{"formula": "near-interface N vacancy in SiO2/Si3N4", "case": "within a-Si3N4, 3.1 Å beyond interface 1, first shell of 3 Si", "xc": "TASK", "remark": "one site in one model; a metastable level in HSE06; the glass itself may hold the carrier; a nearby site is lower; a lower state of another sort isn't counted; the same calculation in HSE06 missed its lab check", "transition level above valence band of amorphous Si3N4 (-1/-2) [eV]": 4.01}